DFT results

In$_{2}$Se$_{5}$ in C2/c, monoclinic | r2SCAN+rVV10 | mean Bader charge (In): 1.12 e | mean Bader charge (Se): -0.45 e
In$_{5}$Ag$_{5}$Sr$_{2}$ in Pmmm, orthorhombic | r2SCAN | mean Bader charge (Sr): 1.40 e | mean Bader charge (Ag): -0.46 e | mean Bader charge (In): -0.10 e